Compound	Symmetry	Case	Functional	Remark	Diffusion barrier along [001] without ZPE correction [eV]	Activation energy for migration parallel to [001] including r2SCAN zero-point energy [eV]
NTi2	P42/mnm	migration of the S interstitial, in its equilibrium configuration S kicks out a host N atom and occupies its site	PBEsol on rescaled r2SCAN geometries	not checked against measurements; the lowest interstitial has a host atom off its site, which may take a high barrier to reach; in the undisturbed crystal it would dissolve less, bind to vacancies more strongly and perhaps move faster; reaching this path from the most stable site may cost more	0.62	0.60
MoP	P-6m2	B migration by the interstitial mechanism	r2SCAN+rVV10 on rescaled r2SCAN geometries	not checked against measurements	0.84	0.82
Si2Zr	Cmcm	migration of the B interstitial, in its equilibrium configuration B kicks out a host Si atom and occupies its site	r2SCAN+rVV10 on rescaled r2SCAN geometries	not checked against measurements; an unconverged hop may be higher	1.16	1.15